Calculated properties

a mean-field microkinetic model on optB88-vdW//rev-vdW-DF2 (worse than guessing on published processes) gives thermal ALD of Ru on Ru(101̄1) using Ru(DMPD)2 and H₂ (doses: 10 Pa for 2 s then 100 Pa for 10 s, with 5 s purges, dmpd: 2,4-dimethylpentadienyl) (remark: this model missed its lab check; the model has no sink for the precursor's carbon, so any that stays limits growth; self-limited growth, with solid C favoured) a net Ru growth per cycle (400 °C) of 0.20 atoms/nm².